DFT results

formula; case; theory; strain energy [meV per atom]; direction-averaged in-plane stress σ_ip (positive for tension) [GPa]
27R-SiC; (0001)-plane biaxial strain: +3%; PET-MAD-S 1.6 (machine-learned potential); 30.33; 14.93